Compound	Space group	Case	Theory	Lowest optical phonon at the zone centre (negative if imaginary) [cm⁻¹]
wurtzite CdS	P6₃mc	shear strain of +6.75% between the [112̄0] and [0001] directions	LDA	41.95